First-principles data

formula & system & functional & remark & result \\
\hline
a-SiO2 slab with 4.1 surface OH per nm² & reaction [C6H4N3]* + HfCl4 → Cl* + [C6H4N3]HfCl3 at a full inhibitor layer of benzotriazole (bound by benzotriazole + OH* → C6H4N3* + H2O; 2.1 per nm²), 1.45 nm² cell & r2SCAN+rVV10 & not checked against measurements; an unconfirmed saddle; one patch of a glass that a learned potential made; the slab has a lower form & transition-state energy relative to the separated reactants 0.42 eV; barrier height measured from the adsorbed state 1.56 eV \\
reaction in which H2O2 in water oxidizes the silicon–germanium bond of the SiGe model cluster SiH(SiH3)2-GeH3 & 3 further explicit waters, etchant at 1 mol/L, multistep oxidation & LC-ωPBE-D3(BJ)/SMD//B3LYP-D4 & this method missed its lab check; in ωB97M-V/SMD it lies below a neighboring minimum, so is no barrier from that side & ΔG(separated reactants → TS1) for Si-O formation with 2 H transfers at 25 °C 108.0 kJ mol⁻¹ \\
Heusler InNi2Mg & r2SCAN structure & r²SCAN & - & ρ₀λ product (constant mean free path approximation) 7.57 ×10⁻¹⁶ Ω m² \\
F adatom on Si-terminated tetragonal WSi2(112) & - & rev-vdW-DF2 & - & ΔE_ZPE,ads 0.05 eV; net QTAIM charge on the adsorbate -0.87 e; adsorption-induced work function change at a coverage of one adsorbate per 1.24 nm² 0.21 eV; highest-frequency harmonic mode of the adsorbate 613 cm⁻¹ \\